Crystal	Case	Theory	Remark	Log10 of the uptake rate on Mo(110) over that on AlN (150 °C)	Log10 of the uptake rate on Mo(110) over that on AlN (250 °C)	Log10 of the uptake rate on Mo(110) over that on AlN (350 °C)
bare Mo(110) versus AlN(0001), with NH2 on three in four of the top Al atoms and NH3 on the rest	initial uptake of bis(tert-butylimido)bis(dimethylamido)molybdenum with no inhibitor, precursor at 10 Pa	transition-state theory on optB88-vdW//r2SCAN+rVV10 (no better than guessing on published processes)	r2SCAN+rVV10 missed its lab check on sticking probabilities; first steps on ideal surfaces, not a film's selectivity; this approach missed its lab check on selectivity; uptake on AlN may be too low; uptake on Mo(110) may be too high	11.5	11.2	10.9